First-principles data

β-Li3Sb, (110)-oriented surface, 18.5 Å film by GGA-PBEsol => ionization energy 3.9 eV [experimental value: Li3Sb (α, Na3As type, P63/mmc): ionisation energy = 3.9 eV (photoemissive threshold)]
rutile GeO2, (100)-oriented surface, 6.7 Å film by RPBE => ionization energy 8.3 eV
ordered Sn0.5Ge0.5S0.5Se0.5 [Pmc2_1], two-dimensional (2D) nanosheet, 4 layers by rev-vdW-DF2 (remark: doubtful) => ionization energy 5.0 eV
ordered Hf0.5Zr0.5Se1.5S0.5, two-dimensional (2D) nanosheet by GGA-PBE => ionization energy 5.6 eV
ordered In0.5Al0.5Se0.5Te0.5, two-dimensional (2D) nanosheet by GGA-PBE (remark: doubtful) => ionization energy 5.0 eV
AgCu2Al3O6 [C2/m], (100) surface, 12.9 Å film by PBE+D3 => ionization energy 5.5 eV
Sn3Se2S4, Zr incorporated on the Sn sublattice (site 1 of 2) in a sheet, 1 in 12 by r²SCAN => ionization energy 6.8 eV
Mg2AsI [R3m], (11-20)-oriented surface, 11.0 Å film by HSE06@PBE => ionization energy 5.4 eV